First-principles data

Compound  System  Theory  Remark  Imaginary vibrational frequency of N in the fixed host (lowest of three modes) [cm⁻¹]  Partial-Hessian vibrational frequency (only the N atom displaced, middle of three modes) [cm-1]  N vibrational frequency (frozen host, highest of three modes) [cm-1]
an extra N atom in amorphous Ta2N  in one cell, at the highest saddle of the easiest endless path, with nearby atoms Ta 1.99, Ta 2.13, Ta 2.17 Å away  r2SCAN  a learned potential made the glass  292  501  694
excess nitrogen atom in a-Ru50Ta50  in one cell, at the highest saddle of the easiest endless path, with nearby atoms Ta 2.01, Ru 2.02, Ta 2.03, Ta 2.31 Å away  r2SCAN  a learned potential made the glass  101  467  665
an extra N atom in amorphous W2N  in one cell, at the highest saddle of the easiest endless path, with nearby atoms W 1.91, W 1.92, W 2.00 Å away  r2SCAN  a learned potential made the glass  280  533  878